Calculated properties

Within RPBE//r²SCAN+rVV10, the etch step (*N)2(*NH)Si(NH2) + HCl(g) + H2O(g) → (*N)2(*NH)SiCl + H2O(g) + NH3(g) (HCl replacing NH2, with H2O as the proton's relay) on β-Si3N4(0001) with a NH2 coverage of 6.0 nm⁻² and a NH coverage of 6.0 nm⁻² (surface area of 1.50 nm² per cell) (remark: r2SCAN+rVV10 missed its lab check on barriers; a higher saddle may lie on the way; the saddle covers only a later part of the step; the saddle covers only part of the step) is found to have a reverse barrier height referenced to the adsorbed products of 1.73 eV.

The etch step (*Si)GeBr3 + H(g) → *Si• + GeHBr3(g) (H• breaking the last Ge-Si back bond, from the Ge side) on Si(111) with a full layer of H, one on each top Si atom (surface area of 1.15 nm² per cell) was studied in HSE06-D3(BJ)//r²SCAN+rVV10 with a ωB97M-V cluster correction (remark: r2SCAN+rVV10 missed its lab check on barriers; its electronic state is in doubt; semilocal DFT tends to lower or remove radicals' barriers), where its reverse barrier height referenced to the adsorbed products equals 1.27 eV.

The reaction Sn(NMe2)4 → Sn(NMe2)3* + NMe2* (dissociative adsorption) on bare α-quartz SiO2(0001), closed by siloxane bridges (1.44 nm² cell) was studied in rev-vdW-DF2//r²SCAN+rVV10 (remark: r2SCAN+rVV10 missed its lab check on barriers; another bond may react more easily; may be largely strain), where its Ea,rev equals 0.03 eV.

The etch step (*Si)SiCl3 → *SiCl + SiCl2(g) (SiCl2 leaving; once the site has reacted with 2 Cl2) on Si0.5Ge0.5(100)-(2×1), with one Cl on each dimer atom (at the Si that starts bonded to Cl at 2.05, Cl at 2.05, Cl at 2.06 and Si at 2.46 Å, whose 2.06 Å bond breaks, whose 2.46 Å bond breaks, 1.22 nm² cell) was studied in rev-vdW-DF2//r²SCAN+rVV10 (remark: r2SCAN+rVV10 missed its lab check on barriers; includes the strain of a crowded layer; may include the relief of strain in an etched pit; one random arrangement of the alloy), where its reverse activation barrier with respect to the adsorbed final state equals 0.07 eV.

Within HSE06-D3(BJ)//r²SCAN+rVV10, the reaction O-H* + WF6 → O-WF5* + HF (first ligand exchange) on hydroxylated ZrO2(-111) of the monoclinic phase, with 2.3 terminal and 2.3 bridging OH groups and 2.3 H2O per nm² (in-plane supercell area of 1.33 nm²) (remark: r2SCAN+rVV10 missed its lab check on barriers; a higher saddle may lie on the way; the saddle covers only a later part of the step; the saddle covers only part of the step) is found to have a reverse activation barrier Ea,r with respect to the adsorbed products of 0.76 eV.

Within DFT-r2SCAN, an O vacancy near the interface of SiO2 on Si0.75Ge0.25(001) at the in-plane lattice constant of Si (5.7 Å into the amorphous SiO2 from interface 1, total charge +1, reaction: Si-H-Si → Si-Si + H on a nearby anion) (remark: one path at one site in one model; the products have a lower arrangement; not checked against measurements) is found to have an Ea,rev of 1.42 eV and an energy difference between final and initial states, E_f − Ei of 1.04 eV.

The reaction GeCl3* + H* → GeCl2* + HCl(g) (elimination from an adsorbed fragment; the group's Cl leaves with the other site's H) at neighbouring atoms of two dimers in one row (Ge-GeCl3 and Ge-H) on otherwise H-terminated Ge(001)-(2×1) (A = 2.56 nm² per surface cell) was studied in RPBE//r²SCAN+rVV10 (remark: not checked against measurements; its electronic state is in doubt; the path's product lies well above the lowest), where its Eb,rev referenced to the adsorbed products equals -0.08 eV.

the interface of SiO2 on Si0.5Ge0.5(001) (strained to match Si) with a nearby Si dangling bond whose three back bonds go to Ge, O and Si (0.7 Å into the Si0.5Ge0.5 from interface 2, total charge -1, reaction: Si-H + H in a bond of the channel → bare Si + H2) was studied in DFT-r2SCAN (remark: one path at one site in one model; the bonds that change differ from those named; the products have a lower arrangement; the same calculation in HSE06 missed its lab check), where its Ea,rev equals 0.13 eV and its energy difference between final and initial states, E_f − Ei equals 1.00 eV.